First-principles data

compound	space group	theory	real part of the dielectric function at 633 nm	ε″(633 nm)
tetragonal CeRu2Ge2	I4/mmm	r2SCAN meta-GGA	5.6	19
orthorhombic Ca2Ni3Cu4	Fmmm	r2SCAN meta-GGA	-7.9	16